Computed values

hybrid DFT (HSE06) run on RbLi2AcBiSb [C2/m] finished: computed band gap = 1.2 eV
hybrid DFT (HSE06) run on Pd5CuIn2 [Pbam] finished: D(E) averaged from about 0.4 eV below to about 0.4 eV above EF = 0.235 states/eV per atom
r2SCAN+rVV10 run on RuBiSb [P2_1/c] (remark: doubtful: it includes the strain energy of another functional's geometry) finished: E_f = -0.1 eV per atom
DFT (r2SCAN) run on Mg3ZrIr4 [Im-3m], neutral Ir-on-Zr antisite, 32-atom cell, from the pure elements (remark: doubtful) finished: E_f = 3.7 eV
PET-MAD-S 1.6 (machine-learned potential) run on L13 Pt3Cu, neutral antisite copper on the platinum sublattice (next to 2 Cu and 10 Pt), 32-atom cell, Pt-rich growth conditions finished: E_f = 0.6 eV
DFT (PBEsol) run on Y2RuCoSi2 [P-4m2] finished: D(E) averaged from about 0.4 eV below to about 0.4 eV above EF = 0.599 states/eV per atom
PBEsol+DMFT run on CoPt2Pd [R-3m], (11-20) surface, 5.4 Å film finished: largest local d moment surviving at long times in the paramagnet = 1.774 μB, largest instantaneous d-electron local moment = 2.000 μB
HISS run on Nb2TaMo3W3 [Cm] (remark: doubtful: it includes the strain energy of another functional's geometry) finished: ΔH_mix relative to Nb2TaW6 (C2/m) and Nb2TaMo6 (C2/m) = -4.733 meV/atom
HISS+SOC run on Ba2SrCa(110) surface [P4mm], 16.9 Å thin film finished: D(E) averaged from about 0.2 eV below to about 0.2 eV above EF = 1.159 states/eV per atom
DFT (PBEsol) run on Ba4Mg5La [P4/mmm], neutral antisite barium on the lanthanum sublattice, simulation box of 40 atoms finished: D(E) averaged from about 0.4 eV below to about 0.4 eV above EF = 0.998 states/eV per atom
SCAN run on AuInSn [P4_2/mmc], germanium at the tin position, 25% Ge doping finished: D(E) averaged from about 0.4 eV below to about 0.4 eV above EF = 0.339 states/eV per atom
r2SCAN+SOC run on cadmium(II) fluoride [P4_2/mnm], indium at the cadmium position, 1 out of 8 finished: ΔE_sub = 0.2 eV
DFT (PBEsol) run on Fe4Pd4Ni [I4/mmm] finished: bulk modulus B0 = 196 GPa
DFT (r2SCAN) run on SrZrTeO6 [P312], neutral zirconium self-interstitial, 27-atom cell, chemical potentials of the pure elements finished: E_f = -3.9 eV
DFT (PBEsol) run on Al2B2P3As [P3m1] finished: lowest optical phonon frequency at Γ (imaginary shown as negative) = 57.39 1/cm
vdW-DF-cx run on La2SbO2(101) surface [I4/mmm], 11.5 Å thin film (remark: doubtful: the cells may differ in a second way, such as a distortion that only some of them made, so their differences needn't come from the stated change) finished: D(E) averaged from about 0.2 eV below to about 0.2 eV above EF = 0.102 states/eV per atom